compound & space group & case & theory & remark & result \\
\hline
Ti2SSeTe2 & R3m & - & HSE06 & doubtful: it includes the strain energy of another functional's geometry & energy of formation -1.01 eV per atom \\
C$_{10}$H$_{12}$As$_{2}$O$_{4}$ & P$\bar{1}$ & - & HSE06+D3(BJ) & - & computed band gap 4.99 eV \\
CoRh$_{3}$As$_{4}$S$_{4}$ & R3 & - & evGW@r2SCAN & - & computed smallest direct gap 2.146 eV \\
In2Al3N3P2 & R3m & -1.5% uniaxial strain along [0001] & PET-OMAD-S (machine-learned potential) & - & volume 15.7 Å³ per atom \\